Calculated properties

- p(2×2)-O/Ir(111) (0.25 ML, fcc hollow), Cl atom (bonded to Ti, and to Ir of the surface; one of 2 alike) of intact adsorbed TiCl4, coverage 0.98 per nm²: r²SCAN+rVV10 Cl-Ti bond distance 2.46 Å, Cl–Ir(surf) bond length 2.40 Å, height along the surface normal, measured from the adsorbate-free slab's topmost heavy atom 1.2 Å
- amorphous HfO<sub>2</sub> with a surface OH density of 6.7 nm⁻², Cl atom (bonded to Ti, and to Hf of the surface) of intact adsorbed TiCl4, coverage 0.84 per nm²: r²SCAN+rVV10 (remark: one small patch, and a learned potential made the glass; a bond of the surface opens) Cl-Ti bond distance 2.49 Å, Cl–Hf(surf) bond length 2.65 Å, height along the surface normal, measured from the adsorbate-free slab's topmost heavy atom -0.7 Å
- bare Rh(111), Cl atom (bonded to Ti, and to 2 Rh of the surface; one of 2 alike) of intact adsorbed TiCl4, coverage 1.01 per nm²: r²SCAN+rVV10 Cl-Ti bond distance 2.46 Å, length of the shortest bond from chlorine to surface rhodium 2.52 Å, longest adsorbate–surface Cl–Rh bond 2.56 Å, height along the surface normal, measured from the adsorbate-free slab's topmost heavy atom 2.2 Å
- bare, unpassivated (100) TiN, Cl atom (bonded to Ti of the surface) of reacted HCl (split into Cl (on Ti) and H (on Ti)), coverage 0.86 per nm²: r²SCAN+rVV10 (remark: other products may be lower) Cl–Ti(surf) bond length 2.33 Å, height along the surface normal, measured from the adsorbate-free slab's topmost heavy atom 2.4 Å
- bare anatase TiO2(101), Cl atom (bonded to Ti of the surface; one of 2 alike) of the adsorbed product of the step HfCl3* → HfCl2* + Cl* (earlier: HfCl4 dissociates at its bond to Cl), coverage 0.86 per nm²: r²SCAN+rVV10 (remark: the product may have lower forms) Cl–Ti(surf) bond length 2.22 Å, height along the surface normal, measured from the adsorbate-free slab's topmost heavy atom 1.6 Å
- bare TiSi<sub>2</sub> (001) substrate (C54 phase), Cl atom (bonded to Ti of the surface) of reacted SiCl4 (split into Cl3Si (on Si and Ti) and Cl (on Ti)), coverage 0.64 per nm²: r²SCAN+rVV10 (remark: the thin slab distorts; the surface is metastable, as it has a lower form; other products may be lower) Cl–Ti(surf) bond length 2.27 Å, height along the surface normal, measured from the adsorbate-free slab's topmost heavy atom 2.4 Å
- adsorbate-free Mo(110), Cl atom (in ClTi; bonded to Ti, and to Mo of the surface) of the adsorbed product of the step TiCl2* → TiCl* + Cl* (earlier: TiCl4 dissociates at its bond to Cl, then the fragment gives Cl to the face), coverage 0.89 per nm²: r²SCAN+rVV10 (remark: the product may have lower forms) Cl-Ti bond distance 2.33 Å, Cl–Mo(surf) bond length 2.58 Å, height along the surface normal, measured from the adsorbate-free slab's topmost heavy atom 2.7 Å
- adsorbate-free Ru(0001), Cl atom (in ClTi; bonded to Ti) of the adsorbed product of the step TiCl2* → TiCl* + Cl* (earlier: TiCl4 dissociates at its bond to Cl, then the fragment gives Cl to the face), coverage 0.99 per nm²: r²SCAN+rVV10 (remark: the product may have lower forms) Cl-Ti bond distance 2.24 Å, height along the surface normal, measured from the adsorbate-free slab's topmost heavy atom 4.0 Å
- bare a-InGaZnO<sub>4</sub> surface, Cl atom (bonded to Ti, and to In of the surface) of intact adsorbed TiCl4, coverage 0.86 per nm²: r²SCAN+rVV10 (remark: one small patch, and a learned potential made the glass) Cl-Ti bond distance 2.54 Å, Cl–In(surf) bond length 2.54 Å, height along the surface normal, measured from the adsorbate-free slab's topmost heavy atom 0.4 Å
- pristine NiSi(010) in the Pnma setting with b as the smallest lattice parameter, Cl atom (bonded to Ti, and to Si of the surface; one of 2 alike) of intact adsorbed TiCl4, coverage 0.89 per nm²: r²SCAN+rVV10 (remark: the thin slab distorts; the surface is metastable, as it has a lower form; may be in another magnetic state; at best metastable, as a reacted form is lower) Cl-Ti bond distance 2.54 Å, Cl–Si(surf) bond length 2.19 Å, height along the surface normal, measured from the adsorbate-free slab's topmost heavy atom 2.1 Å